[r2SCAN meta-GGA] LiAg3Pd2H4 [Amm2, #38], uniaxially strained by -1% along [100]: atomic volume = 11 Å^3/atom